PBE+D2 gives a (112̄0)-oriented film of NiSe (≈10-Å-thick layer) a N(E) within ~0.2 eV of EF of 0.521 states/eV per atom.
GGA-PBEsol gives ordered Zr₀.₅Ti₀.₅Si in Pmc2₁ a N(E) within ~0.2 eV of EF of 0.291 states/eV per atom.
GGA-PBEsol predicts that B2 NiAl (110) (6.1 Å thick layer) has a N(E) within ~0.2 eV of EF of 0.550 states/eV per atom.
PBE+D3(BJ) gives CdO in Fm-3m a N(E) within ~0.2 eV of EF of 0.037 states/eV per atom.
RPBE predicts that MoP (112̄0) in P6̄m2 (6.4 Å thick layer) has a N(E) within ~0.2 eV of EF of 0.747 states/eV per atom.
r²SCAN gives the (10-10) surface of Ba2SrPt3Sb3 in R32 (4.5 Å film) (remark: doubtful) a N(E) within ~0.2 eV of EF of 0.198 states/eV per atom.
PBE+D3(BJ) gives CdSnS₂ (110) in P4/mmm (8.4 Å thick layer) a N(E) within ~0.2 eV of EF of 0.102 states/eV per atom.
GGA-PBE gives Cu₂Al₃ in Immm a N(E) within ~0.2 eV of EF of 0.352 states/eV per atom.